Calculated properties

When ThCr2Si2-type SrCo₂Si₂ [I4/mmm] ((001) in-plane biaxial strain of +1%, no out-of-plane cell relaxation) is calculated with HSE06, the mean density of states in a window of roughly ±0.2 eV centred on EF is 0.203 states/eV per atom, the strain energy per atom is 2.956 meV atom⁻¹ and the average in-plane normal stress (+ tensile, − compressive) is 2.852 GPa. When La1 Y4 [I4/m] is calculated with HSE06, the mean density of states in a window of roughly ±0.2 eV centred on EF is 1.383 states/eV per atom. When Ir1 Ti1 [Cmmm] (under biaxial strain of +1.5% in the (001) plane) is calculated with GAM, the mean density of states in a window of roughly ±0.2 eV centred on EF is 0.871 states/eV per atom, the average Fermi velocity is 3.511 10⁵ m/s, the strain energy per atom is 7.112 meV atom⁻¹ and the average in-plane normal stress (+ tensile, − compressive) is 6.364 GPa. When Mg1 Sc1 Y1 [I4mm] is calculated with r2SCAN+rVV10 (remark: doubtful: the average over energy may be far from the value at the Fermi level itself, and can even change the other way), the mean density of states in a window of roughly ±0.2 eV centred on EF is 1.356 states/eV per atom and the average Fermi velocity is 1.979 10⁵ m/s. When C1 N3 V4 [Cmm2] is calculated with rev-vdW-DF2, the mean density of states in a window of roughly ±0.2 eV centred on EF is 0.589 states/eV per atom. When BaPtBiO6 [P312] (+0.5% uniaxial strain along [11-20]) is calculated with MS2, the mean density of states in a window of roughly ±0.2 eV centred on EF is 0.878 states/eV per atom. We ran r2SCAN+rVV10 on Nb2PdSi2 [Immm] (-0.75% uniaxial strain along [100]) and found that its mean density of states in a window of roughly ±0.2 eV centred on EF is 0.307 states/eV per atom, its strain energy per atom is 0.655 meV atom⁻¹ and its axial stress under uniaxial loading (tensile positive) is -1.781 GPa. We ran PBEsol on Au2 Ge2 Sc1 Y1 [P3m1] (under biaxial strain of +0.8% in the (0001) plane) (remark: doubtful: the average over energy may be far from the value at the Fermi level itself, and can even change the other way) and found that its mean density of states in a window of roughly ±0.2 eV centred on EF is 0.267 states/eV per atom. We ran HSE06+D3(BJ) on TaPt2SSe5 [P3m1] (-1.6% biaxial strain in the (0001) plane) and found that its mean density of states in a window of roughly ±0.2 eV centred on EF is 0.197 states/eV per atom, its strain energy per atom is 6.031 meV atom⁻¹ and its average in-plane normal stress (+ tensile, − compressive) is -3.103 GPa. We ran PBEsol on ordered Si₀.₅Ge₀.₃Sn₀.₂ [R3m] (external pressure of 2 GPa) and found that its mean density of states in a window of roughly ±0.2 eV centred on EF is 0.085 states/eV per atom. We ran PBEsol on Cu3 Ga4 Pt1 [P4/mmm] (remark: doubtful) and found that its mean density of states in a window of roughly ±0.2 eV centred on EF is 0.334 states/eV per atom. We ran r2SCAN on Al2 Au2 Ga1 Ni1 Ti3 [Amm2] and found that its mean density of states in a window of roughly ±0.2 eV centred on EF is 0.697 states/eV per atom. We ran HSE06 on Co4 Mg1 Zr1 [F-43m] and found that its mean density of states in a window of roughly ±0.2 eV centred on EF is 0.338 states/eV per atom, its spin polarization near the Fermi level is 6.91 % and its maximum spin magnetic moment on a single atom is 1.962 μ_B. When ordered VS₁.₅Se₀.₅ [Pm] is calculated with rVV10, the mean density of states in a window of roughly ±0.2 eV centred on EF is 0.547 states/eV per atom, the spin polarization near the Fermi level is 3.56 %, the GH is 26.31 GPa, the Young's modulus E in the Hill approximation is 65.01 GPa, the maximum spin magnetic moment on a single atom is 0.721 μ_B and the Hill-averaged Poisson ratio is 0.235. When C1 Hf2 N1 [Pmma] is calculated with PBEsol, the mean density of states in a window of roughly ±0.2 eV centred on EF is 0.360 states/eV per atom. We ran HISS on Ge2 Pt1 [Pnnm] and found that its mean density of states in a window of roughly ±0.2 eV centred on EF is 0.316 states/eV per atom.